Ti diffusion along the Σ19 (331)[1-10] symmetric tilt grain boundary in fcc Al by RPBE (remark: the same calculation in r2SCAN missed its lab check) => E_m(Ti_Al–V_Al) along [1-10] 1.02 eV, E_m(Ti_Al–V_Al) along [11-6] 1.16 eV, barrier to titanium migration by an interstitial or interstitialcy mechanism along [1-10] 0.77 eV, barrier to titanium migration by an interstitial or interstitialcy mechanism along [11-6] 1.11 eV